[r2SCAN] zinc-containing Σ = 7 (321)[-111] symmetrical tilt boundary in face-centred cubic Cu, substitutional solute on the Cu site, 1.05 atoms nm⁻²: minimum Zn–Cu separation = 2.49 Å, Bader-analysis charge state of the zinc solute (negative = electrons gained) = 0.31 e, Δδn (normal expansion, relative to clean GB) = 0.02 Å